Ti2CN (space group I4_1/amd), one B atom captured by the C monovacancy, B next to 6 Ti by DFT-r2SCAN -> shortest B-Ti interatomic distance 2.16 Å, distance from B to the nearest ideal C lattice site (vacant) 0.00 Å